Calculated properties

Compound, System, Functional, Net moment [μB per atom]
VCoSi (vanadium cobalt silicide), "(110)-oriented film, about 12 Å thick (on the ordered crystal's own axes), with Ga for the outermost Si", r²SCAN, 0.31
T′-phase neodymium cuprate, -, r²SCAN, 0.83